Computed values

[ωB97M-V/SMD//B3LYP-D4] Ti-O bond scission by aqueous HF2⁻ in Ti(OSiH3)2(OH)-OSiH3 (a model cluster for Ti silicate), 3 extra explicit H2O, [etchant] = 1 M, incoming ligand coordinates to the metal first (remark: this method missed its lab check; no saddle was found, so a constrained structure stands in for it; includes the metal's uptake of water; the metal may hold too few waters; forms with a further bridge, which can be much lower, were left out): electronic energy of TS4 (Ti–O bond cleavage) relative to the separated reactants = -90.5 kJ mol⁻¹